{"formula": "rhombohedral CaZn3Se3Te", "sg": "R3m", "xc": "PBEsol", "remark": "doubtful: the cell is unstable against strain in DFT", "elastic tensor component C11 [GPa]": 61.73, "elastic tensor component C12 [GPa]": 48.64, "elastic tensor component C13 [GPa]": 31.94, "elastic tensor component C33 [GPa]": 97.83, "elastic tensor component C44 [GPa]": -72.90}
{"formula": "tetragonal WRu2Ni3Al4", "sg": "P4mm", "case": "under uniaxial strain of +1% in the [110] direction", "xc": "PBEsol", "remark": "doubtful", "ΔE vs. the undeformed cell [meV/atom]": 0.975}
{"formula": "cubic LiCu3ZrTe4", "sg": "P-43m", "case": "shear strain of +1.2% between the [001] and [110] directions", "xc": "HSE06", "mean nearest-neighbor separation [Å]": 2.684, "minimum first-shell distance around Li [Å]": 2.680, "maximum first-shell bond length around lithium [Å]": 2.681}
{"formula": "monoclinic SnGe12Si3", "sg": "Pm", "xc": "r2SCAN", "unit-cell edge length a [Å]": 6.962, "unit cell dimension b [Å]": 4.017, "lattice parameter c [Å]": 13.33, "crystallographic density Dx [g/cm^3]": 4.861, "mean nearest-neighbor separation [Å]": 2.435, "∠(a, c) of the conventional cell [degrees]": 100.0}
{"formula": "Ru3As", "sg": "Pm-3n", "xc": "r2SCAN", "enthalpy of formation [eV per atom]": 0.6}
{"formula": "tetragonal Li2MgSnTe4", "sg": "I-4", "xc": "WC", "lowest zone-centre optic mode frequency (negative when imaginary) [cm⁻¹]": 36.87}
{"formula": "orthorhombic Ga5N3Se3", "sg": "Pmm2", "xc": "PET-MAD-S 1.6 (machine-learned potential)", "enthalpy of formation [eV per atom]": -0.5}
{"formula": "tetragonal Mn2SiSe4", "sg": "I-42m", "xc": "PET-OMat-S (machine-learned potential)", "remark": "doubtful: it relaxed to a cell whose proportions differ from the given one's by over 8%; without LO-TO splitting", "highest-frequency Γ mode without LO–TO splitting [cm⁻¹]": 399}